Computed values

rev-vdW-DF2 gives the NH2(ads) layer on Mo2N(001) (β phase, Mo/N-term.) (in-plane cell area 1.08 nm²) a φ (coverage 6.5 nm⁻²) of 2.88 eV, an adsorbate Bader charge, averaged over the adlayer, at 6.5 adsorbates/nm² of -0.50 e, a φ (coverage 7.4 nm⁻²) of 2.86 eV, an adsorbate Bader charge, averaged over the adlayer, at 7.4 adsorbates/nm² of -0.49 e, a φ (coverage 9.3 nm⁻²) of 3.02 eV and an adsorbate Bader charge, averaged over the adlayer, at 9.3 adsorbates/nm² of -0.48 e.

DFT-r2SCAN predicts that an unsupported Ø 1.22 nm nanowire with [0001] axial orientation, made of Ru (P63/mmc) (37 atoms per unit cell) (remark: this method missed its lab check on elements' work functions; magnetic here, unlike the bulk, perhaps spuriously) has a WF of 4.50 eV.